Computed values

| compound | space group | case | functional | remark | result |
|---|---|---|---|---|---|
| Mo | Im-3m | Ti-N pair (Ti on Mo's site and interstitial N), 108-site supercell, 2.15 Å apart, sharing 4 host neighbours, N beside 5 Mo | r2SCAN | - | nearest N–Mo separation 1.93 Å |
| the gas-phase dissociative electron attachment e⁻ + CuS → Cu + S⁻ | - | - | CCSD(T)//ωB97X-D3(BJ) | not checked against measurements | E<sub>th</sub> (thermochemical, 0 K) 0.85 eV |
| gaseous Mo(OMe)3 | - | name: trimethoxomolybdenum | CCSD(T)//ωB97X-D3(BJ) | not checked against measurements; spin-contaminated | vertical electron affinity 0.33 eV |
| a single W adatom at an A step (with a square microfacet) of Ru(0001) | - | - | PBEsol | the same calculation in r2SCAN+rVV10 missed its lab check on metal adatoms; the adatom is metastable, as it's lower once it enters or rearranges the surface | ΔE<sub>ads</sub> at the bottom of the step, from the free atom (negative for exothermic adsorption) -8.741 eV |
| Rh<sub>3</sub>LuB<sub>2</sub> | P6/mmm, no. 191 | - | PBEsol + Boltzmann transport | the same calculation in r2SCAN missed its lab check; the mean free path is too short for Boltzmann transport to be reliable | a-axis phonon-limited resistivity at 373 K 104 μΩ cm; c-axis phonon-limited resistivity at 373 K 17.4 μΩ cm; average electrical resistivity over crystal directions at 373 K, phonon scattering only 39.1 μΩ cm |
| amorphous In-Ga oxide (In:Ga = 3:1) | - | O atom (of a hydroxyl; neighbours In at 2.08 Å (which has 5 O), In at 2.19 Å (6 O); H at 0.970 Å; 0.97 Å from the defect) at interstitial H (charge +1; as a hydroxyl; nearest metals In at 2.6 Å, In at 2.6 Å, Ga at 2.8 Å, In at 2.8 Å and In at 3.2 Å), 1 eV broadening, energy scale calibrated to ZnO's measured peak | r²SCAN with a full core hole | not checked against measurements; a learned potential made the glass; includes a lasting rearrangement of the glass | O K-edge XANES peak height (absolute cross section, peak 1 of 3) 1.48 Mb; cross section at the 2nd of 3 maxima in the O K-edge NEXAFS 0.76 Mb; σ<sub>abs</sub> at the 3rd of 3 O K-edge peaks 0.43 Mb |
| the 180° domain wall on (110) in polar orthorhombic (Pca21) HfO2 | - | with the tetragonal pattern reversed and the polar layers in register | HSE06 on r²SCAN+rVV10 geometries | not checked against measurements | domain wall formation energy (DWE) 205.8 mJ/m²; wall-migration barrier for the entire wall advancing one step, each O staying in its own cation tetrahedron 603.5 mJ/m² |
| the gas-phase dissociative electron attachment e⁻ + AsCl2(NEtMe) → AsCl(NEtMe)⁻ + Cl | - | - | r²SCAN-D4//ωB97X-D3(BJ) | not checked against measurements | E<sub>th</sub> (thermochemical, 0 K) 2.01 eV |
| InGaZnO4 | P2/m | Rh on Ga's site, Ga and Zn ordered in rows, charge +1, spin 1/2, about Cs symmetry, nucleus: In with 6 O at 2.16 to 2.23 Å, 4.98 Å from the atom with the most spin, mean of 2 alike | PBEsol on HSE06 geometries | - | quadrupolar coupling constant C<sub>Q</sub> of ¹¹⁵In 183 MHz; Voronoi spin population of the atom 0.000 electrons |
| Σ5 (001) twist grain boundary in bcc W | - | - | RPBE | the same calculation in r2SCAN missed its lab check | grain boundary energy per unit area 2.640 J/m² |
| amorphous SiO<sub>2</sub> with an areal fluorine density of 4.1 atoms/nm² | - | etch step (*O)SiF3 + CH3F(g) → *OCH3 + SiF4(g) (CH3F breaking the last Si-O back bond; once the site has reacted with 1 HF), Si site, reactant r(Si-F) = 1.56, 1.57, 1.57 Å and r(Si-O) = 1.61 Å, rupture of the 1.61 Å bond, A<sub>cell</sub> = 1.45 nm² | r²SCAN+rVV10 | one patch of a glass that a learned potential made; one site of one small amorphous model; the surface is metastable, as it has a lower form | change in outward dipole moment per cell from the initial surface to the transition state 0.17 e Å; Δμ per cell along the outward normal (final minus initial surface, any gaseous product removed) 0.14 e Å |
| orthorhombic yttrium trifluoride | Pnma, no. 62 | tin-for-yttrium substitution, chemical potentials referenced to the elemental phases | r²SCAN with HSE06 band edges | not checked against measurements | formation energy with the Fermi level at midgap 8.51 eV; ground-state defect charge for E<sub>F</sub> − E<sub>V</sub> = E<sub>g</sub>/2 -1 e |